First-principles data

crystal & symmetry & functional & theoretical minimum direct band gap [eV] \\
\hline
ordered Si0.5Ge0.5O2 & I-4, tetragonal & SCAN0 & 7.902 \\